Formula & Space group & Method & Remark & C K-edge XANES first-peak cross section (BSE) [Mb] \\
\hline
AgCNO & Cmcm & the Bethe-Salpeter equation for an X-ray absorption spectrum (on r2SCAN's bands) & - & 6.90 \\
carbon diselenide & Cmce & the Bethe-Salpeter equation for an X-ray absorption spectrum (on r2SCAN's bands) & - & 12 \\
Na2Mg(CO3)2 & R-3 & the Bethe-Salpeter equation for an X-ray absorption spectrum (on r2SCAN's bands) & - & 8.90 \\
ordered Al$_{2}$CSe$_{0.5}$S$_{0.5}$ & I$\bar{4}$ & the Bethe-Salpeter equation for an X-ray absorption spectrum (on r2SCAN's bands) & - & 3.00 \\
Al$_{2}$(CN$_{2}$)$_{3}$ & R$\bar{3}$c & the Bethe-Salpeter equation for an X-ray absorption spectrum (on r2SCAN's bands) & - & 8.00 \\
CsCOF3 & P21/c & the Bethe-Salpeter equation for an X-ray absorption spectrum (on r2SCAN's bands) & - & 21.5 \\
tetrafluoroethylene & P2$_{1}$/c & the Bethe-Salpeter equation for an X-ray absorption spectrum (on r2SCAN's bands) & - & 7.10 \\
MgSn(CO$_{3}$)$_{2}$ & R$\bar{3}$ & the Bethe-Salpeter equation for an X-ray absorption spectrum (on r2SCAN's bands) & - & 8.70 \\
C6H2F4 & P21/c & the Bethe-Salpeter equation for an X-ray absorption spectrum (on r2SCAN's bands) & at one of C's 3 sites & 5.20 \\